DFT results

Crystal, Space group, Functional, Incompressibility [GPa]
W2Mo2O11Cl2, C2, r2SCAN+rVV10, 42
BaHgPb, P63mc, r²SCAN, 27